Y3CoAl3Si2 (space group P-62m) was studied in r²SCAN, where its mean Bader charge on yttrium atoms equals 1.56 e, its mean Bader charge on cobalt atoms equals -2.48 e, its mean Bader charge on aluminum atoms equals 0.82 e and its mean Bader charge on silicon atoms equals -2.33 e.
151Eu Mössbauer spectroscopy of BaEu2Mn2O7 (space group Cmcm) was studied in r²SCAN, where its Eu isomer shift relative to EuF3 equals -4.1 mm/s.
YScAl2 (space group P4/mmm) was studied in r²SCAN, where its C11 equals 88.0 GPa, its C12 equals 65.7 GPa, its C13 equals 61.7 GPa, its C33 equals 100 GPa, its C44 equals 80.7 GPa and its C66 equals 82.3 GPa.
Within r²SCAN, β-NaSn is found to have a conduction-band effective mass of 0.53 m₀.
AgAu5Sb6 (space group C2/m) was studied in r²SCAN, where its bulk elastic modulus equals 85 GPa.
BiSnIrO6 (space group P-31c) was studied in HSE, where its calculated minimum vertical gap between the valence and conduction bands equals 0.43 eV.
SrNi2P2 (space group I4/mmm) was studied in r²SCAN, where its resistivity–mean free path product along the worst axis equals 26.6 ×10⁻¹⁶ Ω m².
SrPt4Ge12 (space group Im-3) was studied in r²SCAN, where its ħω_p (intraband, unscreened) equals 3.51 eV, its lowest plasmon frequency equals 17.54 eV, its −ε_1/ε_2 at 633 nm equals 0.08, its solar absorptance α_s (opaque) equals 37 %, its luminous transmittance of a 10 nm thick film equals 31 % and its average interband dielectric loss factor ε″ over the 800–2500 nm band equals 56.
Within r²SCAN, Pd3Zn4 (space group R-3m) is found to have a ħω_p (intraband, unscreened) of 6.77 eV, a minimum unscreened ħω_p over polarizations of 6.59 eV, a lowest plasmon frequency of 11.55 eV, a −ε_1/ε_2 at 633 nm of 1.1, a solar absorptance α_s (opaque) of 25 % and a luminous transmittance of a 10 nm thick film of 39 %.
Bi2ScAlO6 (space group P2_1/c) was studied in r²SCAN, where its C44 equals 100 GPa, its C55 equals 88.8 GPa, its C66 equals 80.1 GPa, its C15 equals -6.6 GPa, its C25 equals -4.3 GPa and its C35 equals 10.9 GPa.
Within r²SCAN, Mg3OsO6 (space group R-3) is found to have an enthalpy of formation of -2.21 eV per atom.
Within r²SCAN, Li4MgPt2Zn (space group P-4m2) is found to have a density of states at the Fermi level with spin-orbit coupling of 0.27 per eV per atom and an atomisation energy per atom including spin-orbit effects of 3.01 eV per atom.
Within r²SCAN, Mn2FeS4 (space group Imma) is found to have a free-carrier plasma frequency of 1.37 eV, an rms electron group velocity at E_F of 2.23 ×10⁵ m/s, a resistivity–mean free path product (ρλ) of 64.4 ×10⁻¹⁶ Ω m², a minimum plasma frequency of 1.18 eV, a highest plasma frequency ω_p in any direction of 1.57 eV and a product of bulk resistivity and mean free path (ρ_0λ) along the optimal axis of 52.2 ×10⁻¹⁶ Ω m².
cinnabar mercury(II) telluride was studied in HSE, where its calculated minimum vertical gap between the valence and conduction bands equals 1.19 eV, its calculated band gap with SOC equals 0.91 eV and its calculated minimum vertical band gap in the presence of SOC equals 0.95 eV. Measurements on HgTe (zincblende, F-43m) find a band gap of 0.0 eV (298 K, zero-gap, direct).
193Ir Mössbauer spectroscopy of Cu2IrO6 (space group Pnnm) was studied in r²SCAN, where its Ir isomer shift relative to Ir metal equals 0.95 mm/s.
Within r2SCAN+U, Mo2P4O15 (space group P21) is found to have a m_e* (DOS) of 16 m₀, a N_c at 300 K of 1.6e+21 cm^-3, an E(next same-spin CB) − E(lowest CB) of 0.01 eV, a density-of-states mass m_d* for holes of 20 m₀, a N_v at 300 K of 2.2e+21 cm^-3 and a VB1–VB2 splitting in the spin channel of the VBM of 0.10 eV.
Within r²SCAN, Sc4PdPt5 (space group C2/m) is found to have a bulk elastic modulus of 146 GPa.
NbCo2Cu (space group P4/mmm) was studied in r²SCAN, where its niobium 4d density of states at the Fermi energy per eV per niobium atom equals 0.16, its cobalt 3d density of states at the Fermi energy per eV per cobalt atom equals 0.14 and its copper 3d density of states at the Fermi energy per eV per copper atom equals 0.045.
Within r²SCAN, Ca2AgAu3Ga4 (space group P-4m2) is found to have a G-modulus of 23.2 GPa, a Young's modulus of 63.6 GPa, a Poisson's ratio of 0.37, a mass per unit volume of 8.68 g/cm³, a bulk modulus of 81.0 GPa and a universal anisotropy index A^U of 0.27.
Within r²SCAN, CrMnFe (space group I4mm) is found to have a real part ε_1 of the complex permittivity for 633 nm light of 5.4 and an imaginary dielectric function ε_2(633 nm) of 24.
CaRh2Al8 (space group Pbam) was studied in r²SCAN, where its free-carrier plasma frequency equals 2.76 eV, its rms electron group velocity at E_F equals 5.92 ×10⁵ m/s, its resistivity–mean free path product (ρλ) equals 40.2 ×10⁻¹⁶ Ω m², its minimum plasma frequency equals 1.44 eV, its highest plasma frequency ω_p in any direction equals 4.25 eV and its product of bulk resistivity and mean free path (ρ_0λ) along the optimal axis equals 17.9 ×10⁻¹⁶ Ω m².
Zr6SnBi2 (space group P-62m) was studied in r²SCAN (remark: metallic, and in good metals electrons carry most of the heat), where its B/G equals 2.43, its v_l equals 4.45 km/s, its sound velocity v_T (shear mode) equals 2.30 km/s, its mean sound velocity v_m equals 2.57 km/s, its Debye temperature equals 266 K and its amorphous limit of the lattice thermal conductivity equals 0.61 W/mK.
CsBr2F (space group P4/mmm) was studied in HSE, where its calculated minimum vertical gap between the valence and conduction bands equals 3.16 eV and its calculated band gap with SOC equals 2.99 eV.
Within HSE, C16H10 (space group P2_1/c) is found to have a calculated minimum vertical gap between the valence and conduction bands of 2.99 eV and a calculated band gap with SOC of 2.96 eV.